Calculations on the (100) surface of Cs8CrO5(N3)3F (space group P1, #1) (treated as non-magnetic) with r2SCAN+rVV10 yield a surface energy of 0.24 J/m2.